TPSS gives SrAl2Si2 (P-3m1) (at 1 GPa) an atomic volume of 22.2 Å³/atom. WC gives SnSi2Ge3 (I-4m2) (remark: doubtful: the gap is so narrow that the bands may be inverted) a hole effective mass (harmonic mean over directions) of 0.062 mₑ.